{"formula": "tetragonal Ba2NaSbO", "sg": "P4/mmm", "xc": "MGGAC", "electron band mass [m0]": 0.18}
{"formula": "CsNaPbF6", "sg": "P312", "xc": "GGA-PBEsol", "electron band mass [m0]": 1.24}
{"formula": "monoclinic RbCsH2S2", "sg": "Pm", "xc": "EV93", "electron band mass [m0]": 0.47}
{"formula": "cubic InPtZrLi", "sg": "F-43m", "xc": "WC", "electron band mass [m0]": 1.36}
{"formula": "BaAs2O4", "sg": "R-3m", "xc": "r2SCAN+D3(BJ)", "remark": "doubtful: two programs disagree under rVV10", "electron band mass [m0]": 1.63}
{"formula": "tetragonal CdAg2SiSe4", "sg": "I-42m", "xc": "r²SCAN", "electron band mass [m0]": 0.12}
{"formula": "monoclinic AlLiTe2O8", "sg": "C2/m", "xc": "GGA-PBEsol", "electron band mass [m0]": 0.42}
{"formula": "ZrAuGa", "sg": "F-43m", "xc": "MS2", "electron band mass [m0]": 0.37}
{"formula": "orthorhombic Ca4SiGeO8", "sg": "F222", "xc": "r2SCAN+D3(BJ)", "electron band mass [m0]": 0.46}
{"formula": "ZnCdAt4", "sg": "P2221", "case": "2 + 2 superlattice", "xc": "GGA-PBEsol", "electron band mass [m0]": 0.16}
{"formula": "tetragonal ZnK2SiS4", "sg": "I-4", "xc": "GGA-PBEsol", "electron band mass [m0]": 0.34}
{"formula": "tetragonal BeSiSb2", "sg": "I-42d", "xc": "LDA", "electron band mass [m0]": 0.30}